First-principles data

Crystal	Space group	Method	Result	measured
Tl3Cr2Cl7	I4/mmm	HSE06 hybrid DFT	calculated band gap E_g 0.00 eV	-
Cs4Re6Se13	C2/c	r2SCAN + spin-orbit coupling	valence-band spin splitting 0.00 meV; valence-band spin-splitting coefficient α 0.00 eV Å; spin-orbit-induced spin splitting in the conduction band 0.00 meV; k-linear conduction-band spin-splitting coefficient 0.00 eV Å	-
olivine MnFeSiO4	-	r2SCAN+U shifted to the HSE06 gap	RI at 589 nm (along a) 1.82; b-axis refractive index at 589 nm 1.85; refractive index along the c axis at 589 nm 1.84	refractive index 1.84 (olivine, at 589 nm, middle principal value), refractive index 1.8 (olivine, at 589 nm, least principal value)
Ba6SbI5	C2/m	r2SCAN+rVV10	plasma frequency 3.59 eV; root mean square (RMS) electron velocity on the Fermi surface 6.27 ×10⁵ m/s; λ × ρ_0 25.1 ×10⁻¹⁶ Ω m²; lowest free-carrier plasma energy 3.54 eV; highest plasma frequency ω_p in any direction 3.67 eV; figure of merit ρλ along the optimal transport axis 24.1 ×10⁻¹⁶ Ω m²	-